TiTaO4 in Cmmm, +1% biaxial strain in the (100) plane, other dimensions held
functional: LDA
mean density of states in a window of roughly ±0.2 eV centred on EF: 0.615 states/eV per atom
near-EF spin polarization: 17.84 %
maximum local spin moment: 0.236 Bohr magnetons

wurtzite InN in P63mc, -1.5% uniaxial strain along [0001]
functional: vdW-DF-cx
strain energy per atom: 1.634 meV/atom
applied uniaxial stress (σ > 0 for tension): -2.125 GPa

NbSiC2 in P63mc
functional: PET-OMAD-S (machine-learned potential)
remark: without LO-TO splitting
highest-frequency Γ mode without LO–TO splitting: 726 1/cm

Ca3SSe2 in P3m1
functional: GGA-PBE
directionally averaged hole effective mass (harmonic mean): 0.681 m_0
VRH shear modulus G: 30.12 GPa
Young's modulus E in the Hill approximation: 75.15 GPa
energy measured from that of the P-6m2 ordering with an unlike-pair fraction of 38%: -5.025 meV/atom

rhombohedral GeTe, (0001) in-plane biaxial strain of -1.5%
functional: HSE06@PBE
calculated Eg^dir: 0.706 eV

Ti3Ta2Nb3C4 in P3m1, (0001) in-plane biaxial strain of +3.6%
functional: vdW-DF2
mean density of states in a window of roughly ±0.4 eV centred on EF: 0.779 states/eV per atom

ordered Mg0.5Cd0.5Se in R3m, at the lattice parameters of MgCdS2
functional: GGA-PBE
bulk elastic modulus: 80 GPa

Ag2CdSiSe4 in C2
functional: GGA-PBE
calculated band-gap energy: 0.6 eV